Formula  Symmetry  Method  Result
LaNiF$_{5}$  C2/c  r2SCAN+U  La root mean square displacement (1D RMSD) at 0 K 0.034 angstrom; Ni root mean square displacement (1D RMSD) at 0 K 0.041 angstrom; F root mean square displacement (1D RMSD) at 0 K 0.073 angstrom
Cu3Au-type VPt$_{3}$  -  r²SCAN  V root mean square displacement (1D RMSD) at 0 K 0.041 angstrom; Pt root mean square displacement (1D RMSD) at 0 K 0.028 angstrom
Bi$_{2}$PdO$_{4}$  P4/ncc  r²SCAN  Bi root mean square displacement (1D RMSD) at 0 K 0.033 angstrom; Pd root mean square displacement (1D RMSD) at 0 K 0.034 angstrom; O root mean square displacement (1D RMSD) at 0 K 0.058 angstrom
ordered Sc$_{1.5}$Al$_{0.5}$N  P6$_{3}$/mmc  r²SCAN  Sc root mean square displacement (1D RMSD) at 0 K 0.039 angstrom; Al root mean square displacement (1D RMSD) at 0 K 0.064 angstrom; N root mean square displacement (1D RMSD) at 0 K 0.052 angstrom
BaMgSi  Pnma  r²SCAN  Ba root mean square displacement (1D RMSD) at 0 K 0.042 angstrom; Mg root mean square displacement (1D RMSD) at 0 K 0.063 angstrom; Si root mean square displacement (1D RMSD) at 0 K 0.057 angstrom
CoFeAlO$_{4}$  P4$_{1}$22  r2SCAN+U  Co root mean square displacement (1D RMSD) at 0 K 0.039 angstrom; Fe root mean square displacement (1D RMSD) at 0 K 0.038 angstrom; Al root mean square displacement (1D RMSD) at 0 K 0.043 angstrom; O root mean square displacement (1D RMSD) at 0 K 0.050 angstrom
MgZnNiF6  P-31c  r2SCAN+U  Mg root mean square displacement (1D RMSD) at 0 K 0.050 angstrom; Zn root mean square displacement (1D RMSD) at 0 K 0.042 angstrom; Ni root mean square displacement (1D RMSD) at 0 K 0.040 angstrom; F root mean square displacement (1D RMSD) at 0 K 0.059 angstrom
potassium peroxide  Cmce  r²SCAN  K root mean square displacement (1D RMSD) at 0 K 0.059 angstrom; O root mean square displacement (1D RMSD) at 0 K 0.069 angstrom
NiAs-type MnSb  P63/mmc  r²SCAN  Mn root mean square displacement (1D RMSD) at 0 K 0.047 angstrom; Sb root mean square displacement (1D RMSD) at 0 K 0.039 angstrom
Cs$_{3}$V$_{2}$Cl$_{9}$  P6$_{3}$/mmc  r2SCAN+U+rVV10  Cs root mean square displacement (1D RMSD) at 0 K 0.050 angstrom; V root mean square displacement (1D RMSD) at 0 K 0.049 angstrom; Cl root mean square displacement (1D RMSD) at 0 K 0.062 angstrom
GeSb$_{2}$Se$_{4}$  R3m  r2SCAN+rVV10  Ge root mean square displacement (1D RMSD) at 0 K 0.049 angstrom; Sb root mean square displacement (1D RMSD) at 0 K 0.044 angstrom; Se root mean square displacement (1D RMSD) at 0 K 0.047 angstrom
Ba$_{2}$ZnS$_{2}$F$_{2}$  P$\bar{4}$m2  r²SCAN  Ba root mean square displacement (1D RMSD) at 0 K 0.038 angstrom; Zn root mean square displacement (1D RMSD) at 0 K 0.048 angstrom; S root mean square displacement (1D RMSD) at 0 K 0.054 angstrom; F root mean square displacement (1D RMSD) at 0 K 0.064 angstrom
Ba2VO(PO4)2  C2/c  r2SCAN+U  Ba root mean square displacement (1D RMSD) at 0 K 0.039 angstrom; V root mean square displacement (1D RMSD) at 0 K 0.040 angstrom; P root mean square displacement (1D RMSD) at 0 K 0.042 angstrom; O root mean square displacement (1D RMSD) at 0 K 0.063 angstrom
MgHfRh₂  Fm3̄m  r²SCAN  Mg root mean square displacement (1D RMSD) at 0 K 0.051 angstrom; Hf root mean square displacement (1D RMSD) at 0 K 0.029 angstrom; Rh root mean square displacement (1D RMSD) at 0 K 0.034 angstrom
Ba$_{6}$Ca$_{2}$RuIr$_{3}$O$_{18}$  Cm  r²SCAN  Ba root mean square displacement (1D RMSD) at 0 K 0.041 angstrom; Ca root mean square displacement (1D RMSD) at 0 K 0.042 angstrom; Ru root mean square displacement (1D RMSD) at 0 K 0.032 angstrom; Ir root mean square displacement (1D RMSD) at 0 K 0.027 angstrom; O root mean square displacement (1D RMSD) at 0 K 0.063 angstrom
KNbS$_{2}$  P6$_{3}$/mmc  r²SCAN  K root mean square displacement (1D RMSD) at 0 K 0.057 angstrom; Nb root mean square displacement (1D RMSD) at 0 K 0.033 angstrom; S root mean square displacement (1D RMSD) at 0 K 0.046 angstrom
C15 SrIr$_{2}$  -  r²SCAN  Sr root mean square displacement (1D RMSD) at 0 K 0.039 angstrom; Ir root mean square displacement (1D RMSD) at 0 K 0.033 angstrom
CaCu$_{4}$Al$_{8}$  I4/mmm  r²SCAN  Ca root mean square displacement (1D RMSD) at 0 K 0.047 angstrom; Cu root mean square displacement (1D RMSD) at 0 K 0.044 angstrom; Al root mean square displacement (1D RMSD) at 0 K 0.052 angstrom
Sr$_{3}$P$_{3}$N$_{7}$  P2/c  r²SCAN  Sr root mean square displacement (1D RMSD) at 0 K 0.041 angstrom; P root mean square displacement (1D RMSD) at 0 K 0.038 angstrom; N root mean square displacement (1D RMSD) at 0 K 0.055 angstrom
YBiO$_{3}$  Pnma  r²SCAN  Y root mean square displacement (1D RMSD) at 0 K 0.036 angstrom; Bi root mean square displacement (1D RMSD) at 0 K 0.032 angstrom; O root mean square displacement (1D RMSD) at 0 K 0.061 angstrom
Sr7Bi3O2  I4/mmm  r2SCAN+rVV10  Sr root mean square displacement (1D RMSD) at 0 K 0.046 angstrom; Bi root mean square displacement (1D RMSD) at 0 K 0.036 angstrom; O root mean square displacement (1D RMSD) at 0 K 0.065 angstrom
TaVC2  R-3m  r²SCAN  Ta root mean square displacement (1D RMSD) at 0 K 0.026 angstrom; V root mean square displacement (1D RMSD) at 0 K 0.040 angstrom; C root mean square displacement (1D RMSD) at 0 K 0.049 angstrom
yttrium sesquichloride  C2/m  r2SCAN+rVV10  Y root mean square displacement (1D RMSD) at 0 K 0.041 angstrom; Cl root mean square displacement (1D RMSD) at 0 K 0.055 angstrom
alpha-cesium bifluoride  -  r²SCAN  Cs root mean square displacement (1D RMSD) at 0 K 0.051 angstrom; H root mean square displacement (1D RMSD) at 0 K 0.130 angstrom; F root mean square displacement (1D RMSD) at 0 K 0.086 angstrom
Na2SrMgBi2  Pmc21  r2SCAN+rVV10  Na root mean square displacement (1D RMSD) at 0 K 0.080 angstrom; Sr root mean square displacement (1D RMSD) at 0 K 0.046 angstrom; Mg root mean square displacement (1D RMSD) at 0 K 0.064 angstrom; Bi root mean square displacement (1D RMSD) at 0 K 0.038 angstrom
cubic hafnium(IV) nitride  I$\bar{4}$3d  r²SCAN  Hf root mean square displacement (1D RMSD) at 0 K 0.027 angstrom; N root mean square displacement (1D RMSD) at 0 K 0.050 angstrom
BaGeOF$_{4}$  Pbcm  r²SCAN  Ba root mean square displacement (1D RMSD) at 0 K 0.038 angstrom; Ge root mean square displacement (1D RMSD) at 0 K 0.035 angstrom; O root mean square displacement (1D RMSD) at 0 K 0.055 angstrom; F root mean square displacement (1D RMSD) at 0 K 0.063 angstrom
LaZnAsSe  R$\bar{3}$m  r2SCAN+rVV10  La root mean square displacement (1D RMSD) at 0 K 0.039 angstrom; Zn root mean square displacement (1D RMSD) at 0 K 0.050 angstrom; As root mean square displacement (1D RMSD) at 0 K 0.042 angstrom; Se root mean square displacement (1D RMSD) at 0 K 0.046 angstrom
YB  Cmcm  r2SCAN+rVV10  Y root mean square displacement (1D RMSD) at 0 K 0.039 angstrom; B root mean square displacement (1D RMSD) at 0 K 0.059 angstrom
manganese gallate  I$\bar{4}$  r2SCAN+U  Mn root mean square displacement (1D RMSD) at 0 K 0.047 angstrom; Ga root mean square displacement (1D RMSD) at 0 K 0.039 angstrom; O root mean square displacement (1D RMSD) at 0 K 0.057 angstrom
zinc gallium telluride  I$\bar{4}$2m  r2SCAN+rVV10  Zn root mean square displacement (1D RMSD) at 0 K 0.050 angstrom; Ga root mean square displacement (1D RMSD) at 0 K 0.046 angstrom; Te root mean square displacement (1D RMSD) at 0 K 0.040 angstrom
orthorhombic KCdF3  Pnma  r²SCAN  K root mean square displacement (1D RMSD) at 0 K 0.065 angstrom; Cd root mean square displacement (1D RMSD) at 0 K 0.039 angstrom; F root mean square displacement (1D RMSD) at 0 K 0.075 angstrom